DFT results

We ran GGA-PBEsol on the band of the bend of OH bonded to Si (mixed with the Si-O stretch of OH bonded to Si; motion of the slab's own bonds; the lower in wavenumber of 2 such; one mode per cell) at the reacting site before the step O-SiMe3* + Si2Cl6 → O-Si(SiCl3)Cl2* + SiMe3Cl (earlier: SiMe3(NMe2) binds at O-H and loses NMe2 as HNMe2; SiCl3 = trichlorosilyl) on OH-terminated α-cristobalite SiO2(101) with 4.9 single Si-OH groups per nm² (1.6 nm² cell) (remark: not checked against measurements; rough, from few k-points) and found that its infrared intensity (per cell, summed over both in-plane directions) is 72 km/mol.